At the r²SCAN+rVV10 level, an O atom (bonded to N, and to Hf of the surface) of intact adsorbed N2O on amorphous HfO2 with 6.7 F per nm² (coverage 0.84 per nm²) (remark: one small patch, and a learned potential made the glass; the surface is metastable, as it has a lower form) shows a bond length O-N of 1.19 Å, a bond length O-Hf (to the surface) of 2.43 Å and a height above the adsorbate-free surface's top heavy atom of -0.2 Å.

According to r²SCAN+rVV10, an O atom (bonded to N, and to Cu of the surface) of intact adsorbed Co(CO)3(NO) on clean Cu(111) (areal coverage of 1.14 per square nanometer) has a bond length O-N of 1.29 Å, a bond length O-Cu (to the surface) of 2.03 Å and a height above the adsorbate-free surface's top heavy atom of 1.9 Å.